Calculated properties

| crystal | symmetry | system | theory | remark | surface energy [J/m²] |
|---|---|---|---|---|---|
| Ta<sub>3</sub>Mo<sub>8</sub> | No. 12 | (110) slab, 8.3 Å film | SG4 | doubtful: it includes the strain energy of another functional's geometry | 3.53 |
| Ca<sub>3</sub>MgIn<sub>4</sub> | No. 123 | (110) slab, 13.1 Å film | hybrid DFT (HSE06) | doubtful: it includes the strain energy of another functional's geometry | 0.58 |
| Ca<sub>3</sub>Pd<sub>2</sub>Au | No. 65 | (010) slab, 7.4 Å film | MS-B86bl | doubtful: it includes the strain energy of another functional's geometry | 0.72 |
| In4GaP4Sb | Imm2 | (010) surface, 8.4 Å film | HISS+SOC | doubtful: it includes the strain energy of another functional's geometry | 0.66 |
| Y5Zn | P4/mmm | (110) surface, 5.0 Å film | MACE-MPA-0 (machine-learned potential) | - | 0.89 |
| ZnInGeAs<sub>3</sub> | No. 8 | (010) slab, 6.1 Å film | DFT (PBEsol) | - | 0.64 |
| RbBa<sub>2</sub>TaO<sub>5</sub> | No. 71 | (100) slab, 8.1 Å film | hybrid DFT (HSE06) | - | 0.58 |
| Sr2Fe2OSe2F2 | I4/mmm | (100) surface, 8.0 Å film | HSEsol | doubtful: it includes the strain energy of another functional's geometry | 1.04 |
| alpha-quartz germania | No. 152 | (10-11) slab, 6.9 Å film | rigid-ion Morse (force field) | - | 1.64 |
| Sc2TiAs3 | I4/mmm | (110) surface, 5.3 Å film | hybrid DFT (HSE06) | doubtful: it includes the strain energy of another functional's geometry | 0.64 |
| BaZn<sub>2</sub>Bi<sub>2</sub> | No. 139 | (100) slab, 7.5 Å film | DFT (r2SCAN) | - | 0.42 |
| InAu<sub>3</sub>Sn | No. 59 | (001) slab, 9.8 Å film | DFT (r2SCAN) | - | 0.67 |
| Ti<sub>4</sub>N<sub>3</sub> | No. 139 | (100) slab, 10.4 Å film | hybrid DFT (HSE06) | doubtful: it includes the strain energy of another functional's geometry | 1.62 |
| Pu<sub>2</sub>Ni<sub>2</sub>In | No. 127 | (100) slab, 14.2 Å film | MACE-MPA-0 (machine-learned potential) | not the ground state | 1.17 |
| Pd2Se3 | R-3c | (0001) surface, 8.2 Å film | DFT (r2SCAN) | - | 0.33 |
| InSnBr<sub>3</sub> | No. 148 | (11-20) slab, 7.8 Å film | DFT (PBEsol) | - | 0.10 |
| Rh3Ga | Pm-3m | (311) surface, 11.4 Å film | r2SCAN+SOC | doubtful: it includes the strain energy of another functional's geometry | 2.00 |
| Al<sub>2</sub>BP<sub>2</sub>As | No. 156 | (11-20) slab, 5.5 Å film | DFT (r2SCAN) | - | 1.00 |
| W<sub>2</sub>CoNi | No. 12 | (010) slab, 6.9 Å film | DFT (r2SCAN) | doubtful: it includes the strain energy of another functional's geometry | 2.49 |
| AuSn<sub>4</sub> | No. 88 | (110) slab, 6.6 Å film | DFT-LDA | - | 0.63 |
| PdNiCuIn<sub>2</sub> | No. 156 | (11-20) slab, 6.4 Å film | DFT (r2SCAN) | - | 1.11 |
| InAlAsSb | P3m1 | (11-20) surface, 6.5 Å film | CHGNet 0.3.0 (machine-learned potential) | - | 0.22 |
| ScCuOS | P4/nmm | (100) surface, 14.4 Å film | DFT (PBEsol) | doubtful: the cells may differ in a second way, such as a distortion that only some of them made, so their differences needn't come from the stated change | 0.86 |
| Nb<sub>2</sub>Co<sub>2</sub>In | No. 127 | (100) slab, 7.0 Å film | DFT (PBEsol) | - | 2.36 |
| La<sub>3</sub>Ni<sub>2</sub>Ge<sub>2</sub> | No. 71 | (100) slab, 8.5 Å film | HISS | doubtful: it includes the strain energy of another functional's geometry | 1.19 |
| InBi (indium bismuthide) | No. 59 | (010) slab, 16.9 Å film | PET-OMat-S (machine-learned potential) | - | 0.20 |
| MgNiSn<sub>2</sub> | No. 65 | (100) slab, 6.9 Å film | r2SCAN+rVV10 | doubtful: it includes the strain energy of another functional's geometry | 1.00 |
| Co4Pd | P-3m1 | (10-10) surface, 8.8 Å film | MEAM (force field) | - | 1.93 |
| MnNi<sub>3</sub> | No. 194 | (0001) slab, 4.0 Å film | DFT (PBEsol) | - | 2.30 |
| CaNi<sub>4</sub>Si<sub>6</sub> | No. 121 | (001) slab, 4.2 Å film | hybrid DFT (HSE06) | doubtful: it includes the strain energy of another functional's geometry | 1.57 |
| ordered PbSe<sub>0.5</sub>Te<sub>0.5</sub> | No. 129 | (110) slab, 9.4 Å film | DFT-LDA | doubtful: it includes the strain energy of another functional's geometry | 0.34 |
| Pt<sub>7</sub>Ni<sub>2</sub> | No. 162 | (11-20) slab, 9.4 Å film | DFT (r2SCAN) | - | 2.01 |